DFT results

α-cristobalite SiO2(101) with 4.9 single silanols per nm², band of the antisymmetric Ru-C stretch of CH bonded to two C and Ru (one mode per cell) at the reacting site before the step O-Ru(EtCp)* + N2H4 → O-Ru(NHNH2)* + EtCpH (earlier: Ru(EtCp)(dmpd) binds at O-H and loses dmpd as Hdmpd; dmpd = 2,4-dimethylpentadienyl), 1.6 nm² cell by PBEsol (remark: another conformer than in r2SCAN+rVV10) -> mean length of the bonds involved in the stretch 2.081 Å
TiN(111) with a full layer of O where the next N would be and H on 1/3 of those O, band of the symmetric Ti-O stretch of O bonded to three Ti (the lower in wavenumber of 2 such; 7 modes per cell), lateral cell size 0.9 nm² by rev-vdW-DF2 (remark: an idealized termination) -> mean length of the bonds involved in the stretch 1.976 Å
pristine Ru(0001) slab, band of the C-O stretch of O bonded to C and Ru (2 modes per cell) at the reacting site after the step W(CO)5* → W(CO)4* + CO* (earlier: W(CO)6 dissociates at its bond to CO), lateral cell size 1.0 nm² by PBEsol (remark: the product may have lower forms) -> mean length of the bonds involved in the stretch 1.238 Å
amorphous InGaZnO4 with a surface OH density of 6.9 nm⁻², band of the O-H stretch of OH bonded to Ga and Zn (one mode per cell) at the reacting site after the step O-H* + O-AlCl2* → (O)2AlCl* + HCl (earlier: AlCl3 monomer binds at O-H and loses Cl as HCl), lateral cell size 1.2 nm² by PBEsol (remark: one small patch, and a learned potential made the glass; other bonds also changed, which the equation doesn't show; the product may have lower forms) -> mean length of the bonds involved in the stretch 0.973 Å
Ir(111), with a quarter layer of O in fcc hollows (2×2), band of the C-C stretch of CH bonded to two C and Ru (the lower in wavenumber of 2 such; one mode per cell) at the reacting site after the step RuCp2 → Ru(C5H5)* + C5H5*, 1.0 nm² cell by r2SCAN+rVV10 (remark: the product may have lower forms) -> mean length of the bonds involved in the stretch 1.428 Å, Cartesian force constant of the bonded pair projected onto the bond axis 27.8 eV/Å²
β-Si3N4(0001) functionalized with NH2 at 6.0/nm² and NH at 6.0/nm², band of the Ru-C stretch of CH bonded to two C and Ru (mixed with the Ru-C stretch of C bonded to three C and Ru; one mode per cell) at the reacting site after the step N-H* + Ru(EtCp)(dmpd) → N-Ru(EtCp)* + Hdmpd (dmpd = 2,4-dimethylpentadienyl), lateral cell size 1.5 nm² by PBEsol (remark: the product may have lower forms) -> mean length of the bonds involved in the stretch 2.090 Å
hydroxylated alpha-Al2O3 (0001) carrying 15.3 × 10¹⁴ bridging OH/cm², band of the O-H stretch of weakly hydrogen-bonded OH bonded to two Al (the higher in wavenumber of 2 such; one mode per cell) at the reacting site before the step O-SiMe3* + ZnEt2 → O-ZnEt* + SiMe3Et (earlier: SiMe3(NMe2) binds at O-H and loses NMe2 as HNMe2), lateral cell size 1.4 nm² by rev-vdW-DF2 -> mean length of the bonds involved in the stretch 0.966 Å
hydroxylated (-111) face of monoclinic-phase HfO2 with singly coordinated OH at 2.3 nm⁻² and bridging OH at 2.3 nm⁻², band of the Hf-O stretch of O bonded to Hf and Mo (mixed with the antisymmetric Hf-O stretch of O bonded to three Hf and Mo; Mo-O stretch of O bonded to three Hf and Mo; one mode per cell) at the reacting site before the step O-H* + O-MoO2Cl* → (O)2MoO2* + HCl (earlier: MoO2Cl2 binds at O-H and loses Cl as HCl), lateral cell size 1.3 nm² by PBEsol (remark: other bonds also changed, which the equation doesn't show) -> mean length of the bonds involved in the stretch 2.196 Å
otherwise H-passivated (110) surface of Ge, band of the symmetric B-H stretch of BH2 bonded to Ge (one mode per cell) at the reacting site after the step BH3(g) → BH2* + H* (at two bonded surface atoms (bare Ge and bare Ge)), lateral cell size 1.4 nm² by r2SCAN+rVV10 (remark: the product may have lower forms) -> mean length of the bonds involved in the stretch 1.192 Å, Cartesian force constant of the bonded pair projected onto the bond axis 22.5 eV/Å²
bare Pt(111), band of the antisymmetric Pt-O stretch of O bonded to three Pt (2 modes per cell) at the reacting site after the step MoO2Cl2 → MoOCl2* + O*, 1.1 nm² cell by r2SCAN+rVV10 (remark: the product may have lower forms) -> mean length of the bonds involved in the stretch 2.035 Å, Cartesian force constant of the bonded pair projected onto the bond axis 8.1 eV/Å²
bare Si(001)-2×1, band of the symmetric Si-Cl stretch of Cl bonded to Si (mixed with the motion of the slab's own bonds; Ge-Si stretch of Si bonded to three Cl and Ge; the lower in wavenumber of 2 such; one mode per cell) at the reacting site after the step SiHCl3(g) → SiCl3* + H* (at the two atoms of one dimer (bare Si and bare Ge)), lateral cell size 2.4 nm² by r2SCAN+rVV10 (remark: the product may have lower forms) -> mean length of the bonds involved in the stretch 2.047 Å, Cartesian force constant of the bonded pair projected onto the bond axis 14.6 eV/Å²
pristine W(110) slab, band of the symmetric W-C stretch of C bonded to Mo, O and three W (mixed with the skeletal bend at C bonded to Mo, O and three W; the higher in wavenumber of 2 such; one mode per cell) at the reacting site after the step Mo(CO)6 → Mo(CO)5* + CO*, lateral cell size 1.1 nm² by rev-vdW-DF2 (remark: the product may have lower forms) -> mean length of the bonds involved in the stretch 2.215 Å
GaAs(110), clean surface, band of the antisymmetric C-H stretch of CH3 bonded to N (the higher in wavenumber of 2 such; 2 modes per cell) at the reacting site after the step SiMe3(NMe2) → SiMe3* + NMe2*, lateral cell size 1.4 nm² by rev-vdW-DF2 (remark: the product may have lower forms) -> mean length of the bonds involved in the stretch 1.103 Å
amorphous Si2N2O with surface NH2 (1.7 nm⁻²), OH (3.4 nm⁻²) and NH (3.4 nm⁻²), band of the O-H stretch of OH bonded to Si (one mode per cell), lateral cell size 1.2 nm² by r2SCAN+rVV10 (remark: one small patch, and a learned potential made the glass) -> mean length of the bonds involved in the stretch 0.963 Å, Cartesian force constant of the bonded pair projected onto the bond axis 49.6 eV/Å²
bare Rh(111), band of the W-Cl stretch of Cl bonded to W (one mode per cell) at the reacting site after the step WCl5 → WCl4* + Cl*, 1.0 nm² cell by r2SCAN+rVV10 (remark: the product may have lower forms) -> mean length of the bonds involved in the stretch 2.286 Å, Cartesian force constant of the bonded pair projected onto the bond axis 12.1 eV/Å²
Si0.5Ge0.5(100) decorated with OH on each dimer's Si atom and H on its Ge atom, zigzag along the row, band of the Hf-O stretch of O bonded to Hf and Si (mixed with the motion of the slab's own bonds; one mode per cell) at the reacting site after the step O-H* + Hf(NMe2)4 → O-Hf(NMe2)3* + HNMe2, lateral cell size 1.2 nm² by r2SCAN+rVV10 (remark: one random arrangement of the alloy; the product may have lower forms) -> mean length of the bonds involved in the stretch 1.983 Å, Cartesian force constant of the bonded pair projected onto the bond axis 16.8 eV/Å², relative weight of the specified vibration in the band 59 %